r2SCAN+U run on Co4AmO8 in C2/m finished: shortest Co–O distance = 1.89 Å, shortest Am–O distance = 2.26 Å